r2SCAN+rVV10 gives the etch step (*Ge)2GeF2 + F2(g) → (*Ge)GeF3 + *GeF (F2 breaking the Ge-Ge back bond; once the site has reacted with 1 HF) on Ge(100)-(2×1), with one H on each dimer atom (1.28 nm² cell) a length of the new Ge-F bond in the product (shorter of two) of 1.76 Å and a length of the new Ge-F bond in the product (longer of two) of 1.86 Å.